First-principles data

binary-encounter-Bethe (BEB) theory on G0W0 levels//ωB97X-D3(BJ) gives gaseous GeCl(NH2)2 (name: diamidochlorogermanium) (remark: not checked against measurements) a Maxwellian EII rate coefficient at kT_e = 2 eV of 4.2e-16 m³/s, a Maxwellian EII rate coefficient at kT_e = 3 eV of 3.2e-15 m³/s, a Maxwellian EII rate coefficient at kT_e = 5 eV of 1.9e-14 m³/s and a Maxwellian EII rate coefficient at kT_e = 10 eV of 9.4e-14 m³/s. binary-encounter-Bethe (BEB) theory on G0W0 levels//ωB97X-D3(BJ) predicts that gaseous Ni(N2) (name: (dinitrogen)nickel) (remark: not checked against measurements) has a Maxwellian EII rate coefficient at kT_e = 2 eV of 9.5e-16 m³/s, a Maxwellian EII rate coefficient at kT_e = 3 eV of 4.4e-15 m³/s, a Maxwellian EII rate coefficient at kT_e = 5 eV of 1.8e-14 m³/s and a Maxwellian EII rate coefficient at kT_e = 10 eV of 6.8e-14 m³/s. binary-encounter-Bethe (BEB) theory on G0W0 levels//ωB97X-D3(BJ) gives gaseous Fe(CO)4(NH3) (name: amminetetracarbonyliron) (remark: not checked against measurements) a Maxwellian EII rate coefficient at kT_e = 2 eV of 7.5e-16 m³/s, a Maxwellian EII rate coefficient at kT_e = 3 eV of 4.3e-15 m³/s, a Maxwellian EII rate coefficient at kT_e = 5 eV of 2.3e-14 m³/s and a Maxwellian EII rate coefficient at kT_e = 10 eV of 1.2e-13 m³/s. binary-encounter-Bethe (BEB) theory on G0W0 levels//ωB97X-D3(BJ) predicts that gaseous AuMe(CNMe) (name: methyl(methyl isocyanide)gold) (remark: not checked against measurements) has a Maxwellian EII rate coefficient at kT_e = 2 eV of 7.3e-16 m³/s, a Maxwellian EII rate coefficient at kT_e = 3 eV of 5e-15 m³/s, a Maxwellian EII rate coefficient at kT_e = 5 eV of 2.9e-14 m³/s and a Maxwellian EII rate coefficient at kT_e = 10 eV of 1.3e-13 m³/s.